DFT results

compound & space group & system & method & remark & result \\
\hline
Si-I & - & Pt on a lattice site paired with H at an interstitial site, charge 0, spin 1/2, about Cs symmetry, nucleus: Si with 4 Si at 2.36 to 2.38 Å, 3.89 Å from the atom with the most spin, mean of 2 alike & HSE06 & - & Voronoi spin population of the atom 0.020 electrons; integrated s spin density inside the atomic PAW sphere 0.002 electrons; PAW-sphere p spin population of the atom 0.008 electrons \\
3C-SiC & F-43m & F on C's site, 3C polytype, charge +2, spin 1/2, about C3v symmetry, nucleus: C with 4 Si at 1.88 to 1.89 Å, 6.56 Å from the atom with the most spin, mean of 3 alike & r2SCAN on HSE06 geometries & probably depends on the cell's size & Voronoi spin population of the atom 0.002 electrons \\